{"formula": "Ir5Ta", "sg": "Cmmm", "case": "(100) surface plane, t_film = 5.8 Å", "xc": "MS0", "remark": "doubtful: it includes the strain energy of another functional's geometry", "surface energy [J/m²]": 3.64}